{"compound": "Zn2SnO4 (P4122) with Cl on 3.12% of the O sites (1.5×10²¹ cm⁻³)", "system": "periodic array of neutral dopants, site beside 3 Zn and 1 Sn, at the undoped r2SCAN lattice, site symmetry 1, no spin-orbit coupling", "method": "TASK on r²SCAN geometries", "remark": "not checked against measurements", "free electrons per dopant": 1}